First-principles data

VW2Ge3Si3 [I4mm]; DFT-r2SCAN; volume 14.0 Å³ per atom
ZrTaCo4 [F-43m]; PBEsol+DMFT; largest lasting moment of a d shell in the paramagnet 0.275 μB; largest instantaneous moment of a d shell 1.499 μB